Computed values

## fluorinated m-HfO2(-111) at a coverage of 18.3 F atoms nm⁻², C atom (bonded to H and 2 C; one of 5 alike) of intact adsorbed aniline, surface concentration Γ = 0.76 nm⁻²
HSE06 ΔSCF on r2SCAN+rVV10 geometries results
remark: not checked against measurements; the surface is metastable, as it has a lower form; a bond of the surface opens
core-level C 1s binding-energy shift (relative to C bonded to H and 2 C in gaseous aniline, 1.39 and 1.40 Å from its heavy neighbours): 0.95 eV

## uncovered (110) face of tungsten, C atom (in C4H10Ga; bonded to 3 H and C; C-C 1.52 Å) of reacted GaEt3 (split into C4H10Ga (on W) and C2H5 (on W)), surface concentration Γ = 0.88 nm⁻²
RPBE ΔSCF on r2SCAN+rVV10 geometries results
remark: not checked against measurements; other products may be lower
core-level C 1s binding-energy shift (relative to C bonded to 3 H and C in gaseous GaEt3, after adding the adsorbate-free surface's work function): -0.93 eV

## clean (110)-oriented NiAl surface, C atom (bonded to 3 H and C; one of 4 alike) of intact adsorbed SiH3(NiPr2), surface concentration Γ = 1.08 nm⁻²
r2SCAN ΔSCF on r2SCAN+rVV10 geometries results
remark: not checked against measurements; partly dissociated, with a bond stretched by over 18%; the hole is probably overscreened in this small cell
core-level C 1s binding-energy shift (relative to C bonded to 3 H and C in gaseous SiH3(NiPr2), after adding the adsorbate-free surface's work function): -0.93 eV
final-state (screening) part of the C 1s shift (relative to C bonded to 3 H and C in gaseous SiH3(NiPr2), after adding the adsorbate-free surface's work function): -1.75 eV

## Mo(110)-(2×1) with 0.5 ML of O in threefold hollow sites, C atom (bonded to O and Ru, and to 3 Mo of the surface) of intact adsorbed tricarbonyl(2,3-dimethylbutadiene)ruthenium, surface concentration Γ = 0.89 nm⁻²
RPBE ΔSCF on r2SCAN+rVV10 geometries results
remark: not checked against measurements; at best metastable, as a reacted form is lower
core-level C 1s binding-energy shift (relative to C bonded to O and Ru in gaseous Ru(dmbd)(CO)3, after adding the adsorbate-free surface's work function): -3.14 eV

## dehydrated amorphous SiO2 with strained, exposed Si sites and 1.4 free OH/nm², C atom (bonded to 2 C and S) of intact adsorbed PhSH, surface concentration Γ = 0.69 nm⁻²
r2SCAN ΔSCF on r2SCAN+rVV10 geometries results
remark: not checked against measurements; one small patch, and a learned potential made the glass; the surface is metastable, as it has a lower form
core-level C 1s binding-energy shift (relative to C bonded to 2 C and S in gaseous PhSH): 0.59 eV
initial-state part of the C 1s shift (relative to C bonded to 2 C and S in gaseous PhSH): 1.35 eV
final-state (screening) part of the C 1s shift (relative to C bonded to 2 C and S in gaseous PhSH): -0.76 eV

## bare Ru(0001), C atom (in C6H18N3Sn; bonded to 3 H and N; one of 6 alike) of reacted Sn(NMe2)4 (split into C6H18N3Sn (on Ru) and C2H6N (on Ru)), coverage 0.99 per nm²
r2SCAN ΔSCF on r2SCAN+rVV10 geometries results
remark: not checked against measurements; other products may be lower
core-level C 1s binding-energy shift (relative to C bonded to 3 H and N in gaseous Sn(NMe2)4, after adding the adsorbate-free surface's work function): -0.59 eV
initial-state part of the C 1s shift (relative to C bonded to 3 H and N in gaseous Sn(NMe2)4, after adding the adsorbate-free surface's work function): 1.72 eV
final-state (screening) part of the C 1s shift (relative to C bonded to 3 H and N in gaseous Sn(NMe2)4, after adding the adsorbate-free surface's work function): -2.31 eV

## Cl-terminated Si(100)-(2×1) (one Cl per dimer atom), C atom (in C6H10; bonded to 3 H and C; one of 2 alike) of reacted 3-hexyne (turned into C6H10Cl (with Cl from the slab, on Si)), surface concentration Γ = 0.85 nm⁻²
r2SCAN ΔSCF on r2SCAN+rVV10 geometries results
remark: not checked against measurements; other products may be lower
core-level C 1s binding-energy shift (relative to C bonded to 3 H and C in gaseous hexyne): -0.71 eV
initial-state part of the C 1s shift (relative to C bonded to 3 H and C in gaseous hexyne): 0.73 eV
final-state (screening) part of the C 1s shift (relative to C bonded to 3 H and C in gaseous hexyne): -1.44 eV

## amorphous Si3N4 (NH2: 4.3 nm⁻², NH: 4.3 nm⁻²), C atom (in C6H18HfN3; bonded to 3 H and N; one of 6 alike) of the adsorbed product of the step N-H* + Hf(NMe2)4 → N-Hf(NMe2)3* + HNMe2, surface concentration Γ = 0.86 nm⁻²
PBEsol ΔSCF on r2SCAN+rVV10 geometries results
remark: not checked against measurements; one small patch, and a learned potential made the glass; the surface is metastable, as it has a lower form; the product may have lower forms
core-level C 1s binding-energy shift (relative to C bonded to 3 H and N in gaseous Hf(NMe2)4): -1.06 eV

## pristine (0001) facet of α-phase Al2O3, C atom (bonded to 2 H, C and Al, and to Al of the surface) of intact adsorbed AlEt3, surface concentration Γ = 0.73 nm⁻²
HSE06 ΔSCF on r2SCAN+rVV10 geometries results
remark: not checked against measurements; at best metastable, as a reacted form is lower
core-level C 1s binding-energy shift (relative to C bonded to 2 H, C and Al in gaseous AlEt3): -0.25 eV

## bare, distorted (100) surface of cubic TaN, C atom (bonded to H and 2 C, and to Ta of the surface) of intact adsorbed hexafluoroacetylacetone (enol), surface concentration Γ = 0.65 nm⁻²
RPBE ΔSCF on r2SCAN+rVV10 geometries results
remark: not checked against measurements; the thin slab distorts; the surface is metastable, as it has a lower form; the slab is probably too thin, so it may be 0.4 eV off
core-level C 1s binding-energy shift (relative to C bonded to H and 2 C in gaseous Hhfac, after adding the adsorbate-free surface's work function): -3.53 eV

## clean (110)-oriented RuAl surface, C atom (bonded to 3 H and N, and to Ru of the surface; one of 4 alike) of intact adsorbed Ta(NMe2)5, surface concentration Γ = 1.00 nm⁻²
RPBE ΔSCF on r2SCAN+rVV10 geometries results
remark: not checked against measurements; at best metastable, as a reacted form is lower
core-level C 1s binding-energy shift (relative to C bonded to 3 H and N in gaseous Ta(NMe2)5, after adding the adsorbate-free surface's work function): -0.85 eV

## bare TiN(100), C atom (bonded to 2 C, and to Ti of the surface; one of 2 alike) of intact adsorbed 3-hexyne, coverage 0.86 per nm²
RPBE ΔSCF on r2SCAN+rVV10 geometries results
remark: not checked against measurements; a bond of the surface opens
core-level C 1s binding-energy shift (relative to C bonded to 2 C in gaseous hexyne, after adding the adsorbate-free surface's work function): -3.94 eV

## Ir(111), with a quarter layer of O in fcc hollows (2×2), C atom (in C10H9Ru; bonded to 2 C and Ru, and to Ir of the surface) of the adsorbed product of the step RuCp2 → C10H9Ru* + H* (RuCp2 dissociates at a C-H bond of a ring), coverage 0.98 per nm²
PBEsol ΔSCF on r2SCAN+rVV10 geometries results
remark: not checked against measurements; the product may have lower forms
core-level C 1s binding-energy shift (relative to C bonded to H, 2 C and Ru in gaseous RuCp2, after adding the adsorbate-free surface's work function): -0.62 eV

## bare NiSi (010) substrate (Pnma axes, b < a, c), C atom (in CH3; bonded to 3 H, and to Si of the surface; 1.9 Å above the adsorbate-free surface's top heavy atom) of reacted GaMe3 (split into CH3Ga (on Ni and Si) and 2 × CH3 (on Si)), surface concentration Γ = 0.89 nm⁻²
PBEsol ΔSCF on r2SCAN+rVV10 geometries results
remark: not checked against measurements; the thin slab distorts; the surface is metastable, as it has a lower form; other products may be lower
core-level C 1s binding-energy shift (relative to C bonded to 3 H and Ga in gaseous GaMe3, after adding the adsorbate-free surface's work function): -1.38 eV

## SiO2/4H-SiC(11-20), C atom (bonded to 4 Si at 1.82 to 1.88 Å; 1.8 Å from the defect's centre; 2.3 Å into the 4H-SiC from the interface) at a Si dangling bond (backed by three C) (charge 0; spin moment 1 μB; 0.8 Å into the 4H-SiC from the interface) in a stack
r2SCAN ΔSCF on HSE06 geometries results
remark: atoms' shifts narrowly missed their lab check; one small model of the interface; the mean of any spin-split line
core-level C 1s binding-energy shift (relative to the mean line inside the 4H-SiC without the defect): -0.15 eV

## uncovered (111) face of rhodium, C atom (bonded to O and 2 C, and to Rh of the surface; C-O 1.37 Å, C-C 1.47 to 1.52 Å, C-surface Rh 2.12 Å) of intact adsorbed hexafluoroacetylacetone (enol), surface concentration Γ = 1.01 nm⁻²
RPBE ΔSCF on r2SCAN+rVV10 geometries results
remark: not checked against measurements
core-level C 1s binding-energy shift (relative to C bonded to O and 2 C in gaseous Hhfac, 1.23, 1.43 and 1.54 Å from its heavy neighbours, after adding the adsorbate-free surface's work function): -3.78 eV